Simulation summary

1. a 4-layer stack of WSe2 in AbA BcB AbA BcB stacking, sites lettered from the bottom, anions in capitals: rev-vdW-DF2 (remark: not checked against measurements) interplanar spacing across the van der Waals gap between layers 1 and 2 from the bottom 3.182 Å, interplanar spacing across the van der Waals gap between layers 2 and 3 from the bottom 3.183 Å, interplanar spacing across the van der Waals gap between layers 3 and 4 from the bottom 3.184 Å
2. 5-layer stack of BN in Ab Bc Cb Bc Ab stacking, sites labeled bottom to top, uppercase for anions and lowercase for cations: r²SCAN+rVV10 interplanar spacing across the van der Waals gap between layers 1 and 2 from the bottom 3.278 Å, interplanar spacing across the van der Waals gap between layers 2 and 3 from the bottom 3.272 Å, interplanar spacing across the van der Waals gap between layers 3 and 4 from the bottom 3.272 Å, interplanar spacing across the van der Waals gap between layers 4 and 5 from the bottom 3.278 Å